| compound | symmetry | system | functional | remark | result |
|---|---|---|---|---|---|
| monoclinic gallium(III) oxide | - | H_i, lowest formation energy configuration for each q | hybrid DFT (HSE06) | not checked against measurements | lowest principal value of the elastic dipole (positive if it expands the crystal) (charge +1, Fermi level at the valence band top) 2.6 eV; middle principal value of the elastic dipole (positive if it expands the crystal) (charge +1, Fermi level at the valence band top) 2.7 eV; highest principal value of the elastic dipole (positive if it expands the crystal) (charge +1, Fermi level at the valence band top) 4.5 eV |
| 4-atom Ni nanocluster on Ru(0001) with O occupying 25% of the hcp hollows in a (2×2) superstructure | - | lowest in energy among the flat-lying isomers | r²SCAN+rVV10 | the program warned about an electronic state; the slab's magnetism may be an artefact | shortest Ni-Ni distance within the cluster 2.33 Å; shortest distance to a surface O atom 1.92 Å; net Bader charge on the cluster 0.85 e; net Hirshfeld spin moment on the cluster 3.1 μB; adhesion energy against the free cluster frozen in this shape (positive if bound) 9.33 eV |
| polar dissociation of an isolated HfCl3(OH) molecule to HfCl3⁺ and OH⁻ by electron impact | - | - | CCSD(T)//ωB97X-D3(BJ) | not checked against measurements | thermochemical threshold energy at 0 K 11.82 eV |
| splitting of the Ge–H bond in Ge(GeH3)(OH)2–H (a cluster mimicking Ge) by molecular water under aqueous conditions | - | 3 additional explicit water molecules, pure water, direct pathway without an adduct, not the lowest path found | PBE0-D3(BJ)/SMD//B3LYP-D4 | this method missed its lab check; ωB97M-V's barriers for Ge and SiGe are far above those from measured etch rates | Gibbs energy barrier at 25 °C (largest rise from the reactants or any minimum reached first) 139.7 kJ/mol |
| sapphire (aluminum oxide) | - | Mo_Al, charge +3, defect conc. 1E20 cm-3, w/o free-carrier scattering | PBEsol (partly with r²SCAN force constants) + T-matrix and Boltzmann transport | the same calculation in r2SCAN missed its lab check on dopants that give free carriers; the defect's scattering is probably a little low | mean phonon-defect scattering rate from the force-constant change alone (2 THz) 1.7 ns⁻¹; mean phonon-defect scattering rate from the force-constant change alone (3 THz) 10 ns⁻¹; mean phonon-defect scattering rate from the force-constant change alone (4 THz) 44 ns⁻¹; mean phonon-defect scattering rate from the force-constant change alone (6 THz) 250 ns⁻¹; mean phonon-defect scattering rate from the force-constant change alone (8 THz) 210 ns⁻¹; mean phonon-defect scattering rate from the force-constant change alone (12 THz) 200 ns⁻¹ |
| O interstitial near the SiO2/Si3N4 interface | - | 0.5 Å into the amorphous Si3N4 from interface 1, bonded to 2 Si at charge +1, bonded to 2 Si at charge -2, Fermi level at the VBM of amorphous Si3N4, against O2 molecules | hybrid DFT (HSE06) | one site in one model; not checked against measurements | formation energy (charge +1) -1.20 eV; formation energy (charge 0) -0.91 eV |
| Si(nPr)Cl3 adsorbed on bare Mo(110) | - | not dissociated, surface concentration 0.89E14 cm-2 | r²SCAN+rVV10 | at best metastable, as a reacted form is lower in r2SCAN+rVV10 | deformation energy of the surface 0.07 eV; deformation energy of the adsorbate 0.05 eV; interaction energy of the deformed adsorbate and surface -1.12 eV; nonlocal dispersion term of the adsorption energy -0.63 eV |
| neutral F atom interacting with a neutral Ir atom in vacuum | - | lowest-lying state found, measured from the free-atom dissociation limit | scalar-relativistic LDA | not checked against measurements | interaction energy (0.5 Å apart) 1016.8 eV; interaction energy (0.6 Å apart) 546.3 eV; interaction energy (0.7 Å apart) 301.7 eV |
| SiH3(NMe2) adsorbed on bare Cu2O(111) | - | coverage 0.81 per nm², reacted: split into SiC2H8N (on Cu and O) and H (on Cu), 1 Si-H bond opened | HSE06-D3//r²SCAN+rVV10 | not checked against measurements; other products may be lower | reactive adsorption energy from the gas (negative if exothermic) -2.82 eV |
| CH2CHCH2/NiSi(111) with mixed Ni/Si termination | - | - | rev-vdW-DF2 | this method missed its lab check | formation energy (against CH4(g) and H2(g)) 1.17 eV |
| neutral Ne atom interacting with a neutral Xe atom in vacuum | - | lowest-lying state found, measured from the free-atom dissociation limit | scalar-relativistic PBE0 | the same calculation in r2SCAN missed its lab check on noble gases' repulsion below 80 eV | interaction energy (0.2 Å apart) 9622.8 eV; interaction energy (0.25 Å apart) 5931.8 eV; interaction energy (0.3 Å apart) 3938.2 eV; interaction energy (0.35 Å apart) 2750.8 eV; interaction energy (0.4 Å apart) 1962.0 eV; interaction energy (0.45 Å apart) 1419.8 eV |
| GaN | P63mc | wurtzite structure, under a constant hydrostatic pressure of 8 GPa, in tension along [0001], other stresses relaxed, stress and strain counted from the hydrostatic state | DFT (r2SCAN) | - | strain enthalpy (at 15% tensile strain) 259.6 meV/atom; strain enthalpy (at 15.8% tensile strain) 284.6 meV/atom; strain enthalpy (at 17.5% tensile strain) 332.9 meV/atom; strain enthalpy (at 20% tensile strain) 400.7 meV/atom |
| α-quartz SiO2(0001) with 9.7 geminal silanols per nm² | - | surface O atom (bonded to H and Si, and to Ga of the adsorbate; donating an H bond to O; 0.2 Å below the adsorbate-free surface's top heavy atom) beside intact adsorbed GaMe3, coverage 0.70 per nm² | HSE06 ΔSCF on r²SCAN+rVV10 geometries | its lab check passed, but had no case like this | core-level O 1s binding energy (from the vacuum level of the adsorbate-free surface, calibrated to one measured line) 538.31 eV; core-level O 1s binding-energy shift (relative to the substrate's own line) 0.33 eV |
| antiparallel bilayer of GaS on H-MoTe2 with its upper layer shifted 5/6 of the cell's long diagonal from AbA AccA stacking | - | sites lettered from the bottom, anions in capitals, strained to a common lattice, AbA BaaB is at 1/3 | r²SCAN+rVV10 | not checked against measurements | energy relative to AbA BaaB stacking 46.98 meV per unit cell; interlayer spacing between the facing atomic planes 3.775 Å; electrostatic potential step (vacuum above minus below) 29.5 mV |
| m-zirconium dioxide | - | V_Zr, μ_tot(q = -1) = 1 μB, μ_tot(q = -2) = 0 μB, q = -1 in a metastable atomic configuration | HSE06 + one-dimensional multiphonon theory | one charge is never the lowest (negative U); depends on where the coupling is taken; such values missed their lab check badly, and real capture can be far faster | direct multiphonon capture cross-section at 300 K (electron capture at charge -1) 3e-22 cm²; direct multiphonon capture cross-section at 150 K (electron capture at charge -1) 6.7e-24 cm²; direct multiphonon capture cross-section at 450 K (electron capture at charge -1) 5.1e-21 cm²; direct multiphonon capture coefficient at 300 K (electron capture at charge -1) 2e-15 cm³/s; activation energy of the capture cross-section near 300 K (electron capture at charge -1) 0.17 eV |
| amorphous InGaZnO4 quenched at 270 K/ps | - | O atom (neighbours Ga at 1.84 Å (which has 4 O), Zn at 2.02 Å (4 O), In at 2.03 Å (4 O); 3.01 Å from the defect) at an O vacancy (charge 0; the missing O was bonded to 1 In and 2 Zn; nearest metals Zn at 1.7 Å, Zn at 1.7 Å, In at 2.5 Å, Ga at 3.6 Å and Zn at 3.6 Å) | DFT (r2SCAN) | not checked against measurements; a learned potential made the glass; with the core hole its sign may differ | initial-state O 1s binding-energy shift (relative to its element's mean in the defect-free film) 0.15 eV; initial-state O 1s binding-energy shift (relative to the same atom without the defect) 0.32 eV |
| NaCl-type MgO with 1 Be substituted for Mg per 16 formula units | - | (001) film clamped to the lattice of TiN, space group Cm, pseudocubic axes a ≤ b | DFT (PBEsol) | the same calculation in PBEsol on the r2SCAN+rVV10 structure missed its lab check | optical permittivity along a 3.20; optical permittivity along b 3.20; optical permittivity along c 3.20 |
| gaseous ReO2F3 | - | name: trifluorodioxorhenium | ωB97X-D3(BJ) | - | Re-O distance (center to ligand) 1.666 Å; shortest Re-F distance (center to ligand) 1.854 Å; longest Re-F distance (center to ligand) 1.865 Å; smallest F-Re-F angle 80 degrees; largest F-Re-F angle 161 degrees; smallest F-Re-O angle 95 degrees |
| zinc blende Ga0.75Sc0.25N doped with 2.08% B on the cation sites | - | fully relaxed, single Ga35Sc12BN48 SQS | r²SCAN+rVV10 | - | mean Bader charge of Ga 1.62 e; mean Bader charge of Sc 1.88 e; mean Bader charge of B 2.19 e; mean Bader charge of N -1.70 e |
| gaseous GaMe2(NSi2H6) | - | name: (disilylamido)dimethylgallium | r²SCAN-D4//ωB97X-D3(BJ) | this method's mean absolute error is over its lab check's limit | vertical ionization energy 8.95 eV |
| alpha-cobalt | - | Hf_Co | RPBE | - | local moment on the solute -0.4 μB; change in the total moment from the defect -4.5 μB |
| aqueous cleavage of the Si-O bond of SiH-O at a corner of the cage Si4O6, whose other corners bear H (a cluster model of hydrogen silsesquioxane) by acid hydrolysis with H3O⁺ | - | extra explicit waters: 3, etchant: 1 M, mechanism: associative | B3LYP-D4/C-PCM | this method missed its lab check; probably too high, as the hydronium must stay beside the bond | Gibbs energy rise at 25 °C (between the two points that set ωB97M-V's barrier) 59.0 kJ/mol |
| RuHF3⁺ → F⁺ + RuHF2 in the gas phase | - | - | ωB97M-V//ωB97X-D3(BJ) | not checked against measurements | dissociation energy at 0 K 9.99 eV |
| HF-facilitated water attack on cluster-modeled SiO2 (SiF3-OSiH3) with Si-O bond rupture in an aqueous medium | - | extra explicit waters: 3, etchant: 1 M, mechanism: associative | ωB97M-V/SMD//B3LYP-D4 | this method missed its lab check | Gibbs energy of the reactant complex relative to the separated reactants (25 °C) 26.0 kJ/mol; Gibbs energy of the first transition state relative to the separated reactants (Si-O forms, 25 °C) 37.4 kJ/mol; Gibbs energy of the first intermediate relative to the separated reactants (adduct, 25 °C) 15.6 kJ/mol; Gibbs energy of the second transition state relative to the separated reactants (2 H transfers, 25 °C) 26.3 kJ/mol; Gibbs energy of the second intermediate relative to the separated reactants (adduct, 25 °C) 16.6 kJ/mol; Gibbs energy of the third intermediate relative to the separated reactants (adduct, 25 °C) 35.8 kJ/mol |
| electron-induced dipolar dissociation of gaseous BCl(AsH3) into Cl⁻ and B(AsH3)⁺ | - | - | CCSD(T)//ωB97X-D3(BJ) | not checked against measurements; the neutral has a lower form | thermochemical threshold energy at 0 K 8.16 eV |
| aluminum | No. 225 | substitutional Rh on the Al site at the 1/2⟨110⟩ edge dislocation, Burgers vector b = 1/2⟨110⟩, ξ = ⟨112⟩, glide on (111), linear defect density of 1 per 9.8 Å | r²SCAN on PBEsol geometries | this method missed its lab check | binding energy to the dislocation (positive if they attract) 0.24 eV |
| amorphous In-Ga-Zn oxide (In:Ga:Zn = 4:1:1) | - | In atom (bonded to 6 O; 3.17 Å from the defect) at interstitial H (charge -1; as a hydroxyl; nearest metals Ga at 2.4 Å, In at 2.6 Å, In at 2.7 Å, In at 2.8 Å and In at 3.2 Å) | LAK on r²SCAN geometries | such values missed their lab check, which had only other elements; a learned potential made the glass; metals trap two of the electrons, and in HSE06 such forms are almost never as stable as charge +1; includes a lasting rearrangement of the glass | quadrupole coupling C_Q of ¹¹⁵In -279 MHz |
| bare W(100) | - | one impact of a neutral 8 eV He atom, incident along the normal, on a line that passes 1.45 Å from W at the top and 1.35 Å from W 1.5 Å below the top, slab at 0 K, depths below the host's highest atom, negative above it | r²SCAN molecular dynamics | one trajectory, not a mean | distance from the projectile to its nearest atom (at 18.9 fs) 1.67 Å; distance from the projectile to its nearest atom (at 24.3 fs) 1.65 Å; distance from the projectile to its nearest atom (at 56.8 fs) 1.80 Å; distance from the projectile to its nearest atom (at 87.4 fs) 2.06 Å; distance from the projectile to its nearest atom (at 102.3 fs) 2.67 Å; distance from the projectile to its nearest atom (at 111.4 fs) 3.61 Å |
| formation of Ru(CH2CHCHCH2)(SiH3)2(CO)2 from Ru(CH2CHCHCH2)(CO)2 and Si2H6 by gas-phase oxidative addition | - | - | ωB97X-D3(BJ) | - | Hirshfeld charge on the Ru in the first reactant 0.31 e; Si-Si distance (reacting bond in the second reactant) 2.33 Å; Si-Si Mayer bond order (reacting bond in the second reactant) 0.95; Hirshfeld charge on the Si at the reaction site in the second reactant 0.2 e |
| aqueous-phase Si–O bond cleavage by H2O, aided by H3PO4, in the SiO_xN_y model cluster SiF3-OSi(NH2)3 | - | extra explicit waters: 3, etchant: 1 M, mechanism: associative | ωB97M-V/SMD//B3LYP-D4 | this method missed its lab check | electronic energy of the fourth transition state relative to the separated reactants (H transfer) -73.7 kJ/mol; electronic energy of the fourth intermediate relative to the separated reactants (adduct) -73.9 kJ/mol; electronic energy of the fifth transition state relative to the separated reactants (H transfer) -64.8 kJ/mol; electronic energy of the fifth intermediate relative to the separated reactants (adduct) -77.0 kJ/mol; electronic energy of the sixth transition state relative to the separated reactants (Si-O breaks) -76.2 kJ/mol; electronic energy of the product complex relative to the separated reactants -95.8 kJ/mol |
| free pair of neutral cesium atoms | - | lowest-lying state found, measured from the free-atom dissociation limit | scalar-relativistic PBE0 | not checked against measurements | interaction energy (3.75 Å apart) -0.108 eV; interaction energy (4 Å apart) -0.257 eV |
| gas-phase electron-impact dissociative ionization Ni(CO)3(PH3) + e⁻ → CO⁺ + Ni(CO)2(PH3) + 2e⁻ | - | - | r²SCAN-D4//ωB97X-D3(BJ) | not checked against measurements | thermochemical threshold energy at 0 K 15.34 eV |